First-principles data

Formula & Space group & Case & Theory & Remark & Substitution energy [eV] \\
\hline
2H-tungsten disulfide & - & Lu on the W site, 1-in-8 replacement & LDA & doubtful: it includes the strain energy of another functional's geometry & 1.17 \\
Ti$_{3}$Sn & Pm$\bar{3}$m, #221 & In on the Sn site, 1-in-8 replacement & r2SCAN & - & 0.53 \\
rutile SnO2 & P42/mnm & Rh substituting for Sn, 1 in 16 & HSE06 & - & 3.10 \\
Zr$_{3}$Sb$_{4}$ & I4/mmm, #139 & Nb on the Zr site (14-fold site), 1-in-15 replacement & mBEEF & doubtful: it includes the strain energy of another functional's geometry & 1.50 \\
Sn$_{2}$TiO$_{4}$ & P4$_{2}$/mbc, #135 & Pt on the Sn site, 1-in-8 replacement & vdW-DF-C09 & - & 4.44 \\
GdTl$_{9}$Te$_{6}$ & I4/m, #87 & Zn on the Tl site (9-fold site), 1-in-18 replacement & r2SCAN & doubtful & 1.00 \\
PdPtGe & P31m, #157 & Al on the Ge site (next to 6 Pd and 3 Pt), 1-in-9 replacement & r2SCAN & - & -1.00 \\
BaZn$_{3}$Al$_{4}$ & P4/mmm, #123 & Ga on the Al site, 1-in-16 replacement & HSE06 & doubtful: it includes the strain energy of another functional's geometry & -0.13 \\